Computed values

Task: estimate the r2SCAN result for the crystalline Ti3ZrC4/a-Al2O3 interface (remark: a learned potential made the glass).
Answer: vacuum work function of the separated metal slab 4.216 eV and work of separation with slabs frozen at the interface geometry 1.320 J/m²

Task: estimate the r2SCAN result for the largely disordered HfIr/a-Al2O3 interface, with 2 O/nm² at the interface (remark: a learned potential made the glass).
Answer: vacuum work function of the separated metal slab 3.836 eV and work of separation with slabs frozen at the interface geometry 4.320 J/m²

Q: What does r2SCAN give for the crystalline RhTa/a-Al2O3 interface (remark: a learned potential made the glass)?
A: The vacuum work function of the separated metal slab is 4.426 eV and the work of separation with slabs frozen at the interface geometry is 2.865 J/m².

Task: estimate the r2SCAN result for largely disordered IrSr on amorphous Al2O3 with 4.5 O/nm² between them (remark: a learned potential made the glass).
Answer: vacuum work function of the separated metal slab 2.664 eV